DFT results

[r²SCAN] Sc2InN3 in P-3m1, O substituting for N (next to 3 In and 3 Sc), 1 in 12 (remark: doubtful: it includes the strain energy of another functional's geometry): substitutional energy = -2.40 eV